Relaxed structures from a DFT study of interstitial Li at the Ga core of the perfect 60° dislocation in GaAs (F-43m)

They can include metastable forms and reference structures, such as a clean host or a free molecule. Learned potentials proposed many of the starting structures, and made any amorphous part.

The defect in the dipole's cell (As288Ga288Li, charge -3), relaxed in r2SCAN:
577
Lattice="18.9511 -19.7375 -0.8986 22.6495 19.7375 0.508 0 0 16.0337" pbc="T T T"
As 24.819 -0.425 -0.165
Ga 27.045 0.508 -0.193
As 23.016 -3.705 0.022
Ga 18.33 -2.887 0.005
Ga 25.329 -2.861 0.033
Li 30.114 0.691 0.015
Ga 23.177 -6.167 0.144
As 16.094 -3.764 0.088
As 20.65 -16.855 0.196
Ga 16.1 -16.053 0.245
Ga 23.025 -16.022 0.199
As 23.188 -13.555 0.232
As 25.607 -10.267 0.231
Ga 20.918 -9.455 0.221
As 20.869 -6.994 0.165
As 27.959 -6.903 0.208
Ga 16.257 -6.207 0.223
As 30.348 -3.407 0.177
As 16.264 -13.595 0.316
Ga 18.564 -12.75 0.258
Ga 25.552 -12.757 0.251
As 18.615 -10.293 0.264
Ga 27.954 -9.418 0.271
Ga 30.306 -5.954 0.265
Ga 14.05 -9.506 0.383
As 14.003 -7.078 0.388
Ga 11.648 -3.027 0.413
Ga 32.922 -2.723 0.42
As 11.143 -0.651 0.387
As 33.559 -0.319 0.415
As 11.769 -10.322 0.51
Ga 9.472 -6.376 0.62
As 40.475 -0.442 0.621
Ga 35.947 0.42 0.566
As 7.16 -7.053 0.727
As 9.473 -3.991 0.741
As 36.444 2.854 0.809
Ga 5.177 -2.855 0.871
Ga 1.225 0.444 1.026
Ga 32.087 3.884 1.02
Ga 34.411 6.999 0.957
As 5.723 -0.438 1.063
Ga 8.143 0.33 1.062
As 8.825 2.746 1.136
As 32.104 6.295 1.07
Ga 29.809 10.272 1.175
Ga 11.357 3.457 1.27
As 11.314 6.009 1.254
Ga 13.65 6.934 1.335
Ga 27.537 7.121 1.309
As 13.655 9.454 1.277
As 27.503 9.534 1.295
Ga 16.006 10.272 1.345
As 16.071 12.753 1.328
Ga 25.331 13.595 1.349
As 29.889 2.98 1.379
As 18.405 6.147 1.425
As 25.304 6.182 1.401
Ga 20.714 6.975 1.432
As 20.67 9.438 1.386
Ga 22.976 10.276 1.368
As 23.03 12.735 1.378
Ga 18.431 13.553 1.379
As 18.644 16.013 1.42
As 25.51 16.047 1.413
Ga 21.013 16.861 1.442
As 16.251 2.834 1.48
Ga 18.559 3.681 1.52
Ga 25.452 3.726 1.505
As 14.444 -0.547 1.553
As 23.203 2.861 1.561
Ga 16.672 0.383 1.686
As 21.339 -0.446 1.774
Ga 23.595 0.416 1.78
As 28.316 -0.345 1.875
As 19.513 -3.723 2.031
Ga 21.791 -2.885 1.997
As 26.605 -3.653 2.078
Ga 14.93 -2.936 2.074
Ga 28.958 -2.742 2.127
As 17.195 -16.887 2.236
Ga 19.526 -16.027 2.207
Ga 22.03 -12.735 2.236
As 22.086 -10.271 2.227
Ga 24.417 -9.449 2.225
As 17.412 -7.024 2.227
As 24.384 -6.977 2.164
Ga 19.689 -6.177 2.161
Ga 26.711 -6.123 2.191
As 19.701 -13.568 2.255
Ga 15.158 -12.753 2.337
As 29.118 -10.304 2.296
Ga 17.469 -9.472 2.273
As 31.477 -6.865 2.303
As 15.188 -10.313 2.371
Ga 12.865 -6.279 2.41
Ga 33.863 -6.112 2.42
As 12.75 -3.864 2.396
As 34.041 -3.638 2.44
Ga 10.629 -9.54 2.537
Ga 36.472 -2.859 2.522
Ga 32.664 0.607 2.478
As 10.609 -7.136 2.595
As 37.015 -0.434 2.581
Ga 39.378 0.411 2.618
Ga 6.074 -6.212 2.757
Ga 8.465 -3.097 2.788
Ga 30.308 0.752 2.805
Ga 35.418 3.749 2.849
As 6.163 -3.777 2.85
As 35.523 6.182 2.938
As 2.299 -0.41 3.024
As 33.15 3.005 2.978
As 9.055 -0.729 3.09
Ga 4.667 0.44 3.065
As 5.21 2.869 3.099
Ga 7.655 3.626 3.135
Ga 30.976 7.087 3.099
As 7.76 6.119 3.161
Ga 10.139 6.905 3.236
As 30.958 9.498 3.151
As 12.667 2.707 3.315
Ga 28.771 3.938 3.328
As 28.681 6.344 3.283
Ga 12.488 10.344 3.259
Ga 26.388 10.314 3.321
As 26.422 12.751 3.342
Ga 13.146 0.234 3.434
Ga 14.988 3.638 3.438
As 14.876 6.125 3.364
As 21.881 6.153 3.446
Ga 17.208 6.962 3.411
Ga 24.165 6.998 3.405
As 17.181 9.437 3.36
As 24.11 9.453 3.37
Ga 19.512 10.259 3.386
As 19.577 12.723 3.384
Ga 21.905 13.561 3.389
As 22.112 16.019 3.439
Ga 24.441 16.897 3.429
As 26.613 2.883 3.498
As 19.765 2.854 3.555
Ga 22.046 3.693 3.551
As 17.894 -0.448 3.739
Ga 20.158 0.405 3.747
As 24.769 -0.439 3.82
Ga 27.014 0.429 3.81
As 23.007 -3.714 4.031
Ga 18.333 -2.885 4.014
Ga 25.316 -2.866 4.04
As 16.097 -3.761 4.097
As 20.648 -16.856 4.203
Ga 23.023 -16.022 4.206
As 23.188 -13.555 4.24
As 25.607 -10.267 4.24
Ga 20.916 -9.458 4.23
As 20.865 -6.998 4.173
As 27.962 -6.902 4.218
Ga 16.26 -6.204 4.232
Ga 23.172 -6.173 4.153
As 30.361 -3.397 4.194
Ga 16.1 -16.054 4.259
As 16.263 -13.596 4.326
Ga 18.563 -12.751 4.267
Ga 25.551 -12.756 4.259
As 18.613 -10.294 4.272
Ga 27.954 -9.416 4.281
Ga 30.308 -5.942 4.28
Ga 14.056 -9.497 4.392
As 14.006 -7.071 4.397
Ga 11.646 -3.029 4.42
Ga 32.953 -2.696 4.439
As 11.141 -0.654 4.392
As 11.775 -10.305 4.519
As 33.621 -0.31 4.541
Ga 9.471 -6.381 4.628
As 40.464 -0.439 4.618
Ga 35.976 0.405 4.614
As 7.16 -7.062 4.736
As 9.472 -3.995 4.748
As 36.452 2.846 4.826
Ga 5.177 -2.854 4.879
Ga 1.219 0.443 5.028
Ga 32.104 3.932 5.03
Ga 34.423 7.021 4.965
As 5.723 -0.437 5.073
Ga 8.143 0.332 5.071
As 8.825 2.747 5.145
As 32.117 6.334 5.076
Ga 29.81 10.262 5.183
Ga 30.261 0.864 5.299
Ga 11.358 3.458 5.279
As 11.314 6.01 5.263
Ga 13.651 6.934 5.343
Ga 27.563 7.061 5.331
As 13.656 9.454 5.285
As 27.515 9.49 5.307
As 16.07 12.755 5.333
As 29.83 3.245 5.368
As 18.404 6.147 5.433
As 25.312 6.172 5.407
Ga 20.713 6.976 5.439
As 20.669 9.438 5.394
Ga 16.006 10.273 5.35
Ga 22.974 10.276 5.378
As 23.03 12.736 5.387
Ga 18.43 13.556 5.386
Ga 25.328 13.602 5.354
As 18.639 16.017 5.425
As 25.509 16.052 5.42
Ga 21.009 16.863 5.449
As 16.25 2.834 5.489
Ga 18.556 3.681 5.53
Ga 25.478 3.717 5.491
As 14.442 -0.547 5.56
As 23.223 2.856 5.571
Ga 16.67 0.383 5.692
As 21.36 -0.441 5.795
Ga 23.626 0.411 5.807
As 28.244 -0.313 5.867
As 19.515 -3.721 6.04
Ga 21.793 -2.883 6.007
As 26.609 -3.64 6.082
Ga 14.93 -2.936 6.083
Ga 28.952 -2.693 6.118
As 17.203 -16.887 6.246
Ga 19.53 -16.025 6.216
Ga 22.032 -12.733 6.245
As 22.088 -10.269 6.236
Ga 24.418 -9.445 6.234
As 17.412 -7.024 6.236
As 24.386 -6.973 6.173
Ga 19.69 -6.177 6.17
Ga 26.714 -6.112 6.197
As 19.704 -13.566 6.263
Ga 15.152 -12.756 6.346
As 29.117 -10.306 6.304
Ga 17.467 -9.473 6.282
As 31.477 -6.872 6.311
As 15.186 -10.315 6.38
Ga 12.864 -6.279 6.419
Ga 33.864 -6.121 6.429
As 12.749 -3.864 6.405
Ga 10.628 -9.54 6.549
As 34.043 -3.654 6.453
Ga 36.474 -2.868 6.536
Ga 32.399 0.668 6.492
As 10.609 -7.137 6.605
As 37.059 -0.449 6.605
Ga 39.404 0.409 6.636
Ga 6.075 -6.21 6.762
Ga 8.466 -3.096 6.795
Ga 35.395 3.74 6.849
As 6.164 -3.776 6.857
As 35.515 6.176 6.944
As 2.291 -0.409 7.032
As 33.119 3.003 6.988
As 9.058 -0.728 7.097
Ga 4.662 0.439 7.073
As 5.208 2.869 7.107
Ga 7.653 3.626 7.143
Ga 30.978 7.082 7.12
As 7.759 6.118 7.17
Ga 10.138 6.904 7.245
As 30.957 9.495 7.165
As 12.667 2.708 7.323
As 28.695 6.308 7.341
Ga 12.487 10.341 7.267
Ga 26.386 10.321 7.311
As 26.421 12.755 7.341
Ga 13.148 0.235 7.442
Ga 14.988 3.639 7.447
As 14.876 6.126 7.373
Ga 17.208 6.965 7.42
Ga 24.166 6.992 7.41
As 17.18 9.44 7.369
As 24.111 9.448 7.374
Ga 19.511 10.26 7.394
As 19.576 12.725 7.392
Ga 21.904 13.563 7.397
As 22.11 16.022 7.446
Ga 24.44 16.897 7.438
As 26.601 2.912 7.528
Ga 28.79 3.884 7.453
As 21.88 6.153 7.451
As 19.768 2.854 7.56
Ga 22.05 3.695 7.551
As 17.888 -0.45 7.744
Ga 20.149 0.404 7.75
Ga 27.102 0.499 7.84
As 24.848 -0.413 7.853
As 23.018 -3.703 8.039
Ga 18.331 -2.886 8.022
Ga 25.328 -2.851 8.048
As 16.095 -3.763 8.105
As 20.65 -16.855 8.212
Ga 23.025 -16.022 8.215
As 23.188 -13.555 8.248
As 25.606 -10.267 8.248
Ga 20.918 -9.454 8.238
As 20.869 -6.994 8.181
As 27.959 -6.903 8.225
Ga 16.257 -6.206 8.24
Ga 23.177 -6.165 8.161
As 30.344 -3.406 8.192
Ga 16.097 -16.054 8.261
As 16.264 -13.596 8.333
Ga 18.564 -12.75 8.274
Ga 25.551 -12.757 8.267
As 18.615 -10.292 8.28
Ga 27.953 -9.417 8.289
Ga 30.304 -5.946 8.281
Ga 14.051 -9.504 8.4
As 14.004 -7.076 8.405
Ga 11.648 -3.026 8.43
Ga 32.914 -2.721 8.435
As 11.143 -0.651 8.402
As 33.559 -0.325 8.434
As 11.77 -10.319 8.528
Ga 9.473 -6.376 8.636
As 40.473 -0.441 8.638
Ga 35.94 0.416 8.578
As 7.161 -7.052 8.743
As 9.473 -3.991 8.757
As 36.443 2.851 8.826
Ga 5.177 -2.855 8.886
Ga 1.224 0.444 9.043
Ga 32.081 3.888 9.05
Ga 34.411 7.002 8.975
As 5.722 -0.438 9.079
Ga 8.143 0.33 9.078
As 32.106 6.299 9.092
As 8.825 2.747 9.153
Ga 29.809 10.273 9.19
Ga 11.357 3.458 9.287
As 11.314 6.01 9.271
Ga 27.539 7.12 9.32
As 13.655 9.455 9.294
As 27.503 9.533 9.308
As 16.07 12.754 9.345
As 29.886 3 9.43
As 18.405 6.148 9.441
As 25.307 6.18 9.417
Ga 13.65 6.935 9.351
Ga 20.715 6.975 9.447
As 20.671 9.438 9.401
Ga 16.005 10.273 9.361
Ga 22.977 10.276 9.382
As 23.031 12.735 9.394
Ga 18.43 13.554 9.397
Ga 25.332 13.594 9.362
As 18.642 16.013 9.438
As 25.51 16.046 9.428
As 16.252 2.835 9.496
Ga 18.56 3.682 9.535
Ga 25.463 3.722 9.523
Ga 21.011 16.862 9.459
As 14.445 -0.546 9.569
As 23.21 2.86 9.579
Ga 16.673 0.384 9.702
As 21.348 -0.443 9.792
Ga 23.608 0.415 9.792
As 28.321 -0.336 9.895
As 19.515 -3.721 10.048
Ga 21.793 -2.883 10.013
As 26.606 -3.649 10.092
Ga 14.931 -2.934 10.091
Ga 28.955 -2.725 10.136
Ga 19.526 -16.027 10.223
As 22.086 -10.27 10.244
Ga 24.417 -9.448 10.242
As 17.413 -7.022 10.244
As 24.384 -6.976 10.181
Ga 19.691 -6.176 10.178
Ga 26.71 -6.118 10.206
As 17.196 -16.888 10.251
As 19.702 -13.568 10.271
Ga 22.03 -12.735 10.253
As 29.118 -10.304 10.312
Ga 17.47 -9.47 10.29
As 31.475 -6.864 10.319
Ga 15.162 -12.749 10.354
As 15.19 -10.31 10.388
Ga 12.866 -6.277 10.427
Ga 33.862 -6.112 10.437
As 12.751 -3.862 10.413
As 34.037 -3.639 10.456
Ga 36.469 -2.859 10.54
Ga 32.672 0.61 10.493
Ga 10.631 -9.535 10.554
As 10.611 -7.132 10.612
As 37.01 -0.434 10.596
Ga 39.375 0.411 10.635
Ga 30.318 0.794 10.625
Ga 6.075 -6.21 10.773
Ga 8.465 -3.096 10.804
As 6.164 -3.776 10.867
Ga 35.424 3.756 10.865
As 2.299 -0.411 11.041
As 33.162 3.008 10.999
As 35.527 6.187 10.954
As 9.056 -0.728 11.106
Ga 4.667 0.439 11.082
As 5.21 2.869 11.116
Ga 30.975 7.098 11.116
Ga 7.655 3.626 11.151
As 7.76 6.119 11.178
As 30.96 9.508 11.169
As 12.667 2.707 11.331
Ga 28.782 3.979 11.347
As 28.675 6.377 11.31
Ga 10.139 6.905 11.253
Ga 12.487 10.345 11.276
Ga 26.387 10.318 11.333
Ga 13.146 0.235 11.45
As 14.876 6.125 11.381
Ga 17.208 6.963 11.427
Ga 24.165 7 11.417
As 17.182 9.438 11.376
As 24.11 9.454 11.385
Ga 19.512 10.259 11.402
As 19.578 12.723 11.4
As 26.422 12.754 11.356
Ga 21.906 13.561 11.405
Ga 24.442 16.896 11.445
As 26.627 2.899 11.521
Ga 14.988 3.639 11.454
As 21.881 6.154 11.461
As 22.112 16.019 11.455
As 19.765 2.855 11.571
Ga 22.046 3.694 11.563
As 17.895 -0.447 11.754
As 24.779 -0.43 11.844
Ga 20.158 0.406 11.76
Ga 27.025 0.441 11.814
As 23.011 -3.71 12.047
Ga 18.333 -2.884 12.031
As 16.098 -3.76 12.113
Ga 25.319 -2.859 12.052
As 20.648 -16.856 12.219
Ga 23.024 -16.022 12.223
Ga 20.917 -9.456 12.247
As 20.867 -6.996 12.19
As 27.962 -6.9 12.234
Ga 16.261 -6.202 12.249
Ga 23.174 -6.17 12.17
As 30.356 -3.394 12.208
Ga 16.108 -16.052 12.275
As 16.266 -13.594 12.343
As 23.188 -13.555 12.256
Ga 25.551 -12.756 12.276
Ga 18.565 -12.75 12.284
As 18.614 -10.293 12.289
As 25.607 -10.266 12.256
Ga 27.954 -9.416 12.297
Ga 30.307 -5.941 12.295
Ga 14.058 -9.495 12.408
As 14.007 -7.07 12.413
Ga 11.647 -3.028 12.438
As 11.142 -0.652 12.409
As 11.777 -10.302 12.535
Ga 32.94 -2.707 12.456
As 33.627 -0.322 12.546
Ga 9.472 -6.379 12.645
As 40.463 -0.439 12.635
Ga 35.983 0.412 12.632
As 7.16 -7.057 12.753
As 9.472 -3.993 12.766
As 36.46 2.85 12.84
Ga 5.178 -2.854 12.896
Ga 1.219 0.442 13.044
Ga 32.106 3.94 13.039
Ga 34.425 7.024 12.98
As 5.724 -0.437 13.09
Ga 8.144 0.331 13.088
As 32.117 6.341 13.091
Ga 30.28 0.876 13.159
As 8.825 2.747 13.162
Ga 29.81 10.268 13.2
Ga 11.358 3.458 13.295
As 11.314 6.01 13.279
Ga 27.551 7.086 13.347
As 13.656 9.454 13.301
As 27.51 9.509 13.327
As 16.07 12.754 13.349
As 29.831 3.254 13.386
As 18.403 6.147 13.449
As 25.307 6.18 13.423
Ga 13.651 6.934 13.359
As 20.669 9.438 13.41
Ga 16.006 10.273 13.367
Ga 22.974 10.277 13.393
As 23.03 12.736 13.404
Ga 18.43 13.555 13.402
Ga 25.329 13.602 13.371
As 18.639 16.017 13.441
As 25.51 16.052 13.437
As 16.249 2.834 13.505
Ga 18.555 3.681 13.545
Ga 25.472 3.726 13.499
Ga 20.712 6.976 13.454
Ga 21.01 16.863 13.465
As 14.441 -0.547 13.576
As 23.219 2.861 13.587
Ga 16.669 0.383 13.707
As 21.354 -0.441 13.811
Ga 23.615 0.417 13.816
As 28.269 -0.297 13.899
Ga 21.793 -2.883 14.023
As 19.515 -3.721 14.057
As 26.611 -3.635 14.097
Ga 14.93 -2.936 14.099
Ga 28.954 -2.694 14.137
Ga 19.532 -16.025 14.234
As 24.389 -6.97 14.189
Ga 19.69 -6.176 14.187
Ga 26.717 -6.11 14.213
As 17.206 -16.887 14.264
As 19.705 -13.566 14.28
Ga 22.033 -12.733 14.262
As 22.089 -10.267 14.253
As 29.118 -10.306 14.321
Ga 17.468 -9.472 14.299
Ga 24.42 -9.444 14.25
As 17.413 -7.024 14.253
As 31.478 -6.872 14.326
Ga 15.154 -12.755 14.362
As 15.187 -10.314 14.396
Ga 12.865 -6.278 14.436
Ga 33.866 -6.123 14.447
As 12.749 -3.863 14.422
As 34.044 -3.655 14.469
Ga 32.431 0.674 14.465
Ga 10.629 -9.538 14.565
As 10.609 -7.135 14.622
Ga 36.475 -2.869 14.552
As 37.058 -0.449 14.623
Ga 39.405 0.41 14.654
Ga 6.075 -6.209 14.781
Ga 8.466 -3.095 14.812
As 6.164 -3.775 14.875
Ga 35.408 3.745 14.861
As 2.292 -0.409 15.048
As 33.131 3.006 14.991
As 35.517 6.179 14.959
As 9.059 -0.728 15.115
Ga 4.662 0.439 15.089
As 5.208 2.869 15.124
Ga 30.979 7.089 15.133
Ga 7.654 3.625 15.16
As 7.759 6.118 15.186
As 30.958 9.5 15.182
As 12.667 2.707 15.34
Ga 10.138 6.903 15.262
Ga 12.488 10.34 15.283
Ga 26.383 10.327 15.333
As 14.876 6.126 15.39
As 28.689 6.336 15.352
Ga 17.208 6.964 15.437
Ga 24.162 6.995 15.427
As 17.181 9.44 15.385
As 24.11 9.451 15.393
Ga 19.512 10.26 15.411
As 19.577 12.724 15.408
As 26.42 12.76 15.361
Ga 21.905 13.563 15.414
Ga 13.148 0.235 15.459
As 26.595 2.929 15.541
Ga 14.988 3.639 15.464
Ga 28.78 3.921 15.456
As 21.877 6.155 15.468
As 22.111 16.021 15.463
Ga 24.441 16.896 15.455
As 19.764 2.854 15.576
Ga 22.045 3.697 15.567
As 17.884 -0.451 15.76
Ga 20.143 0.404 15.766
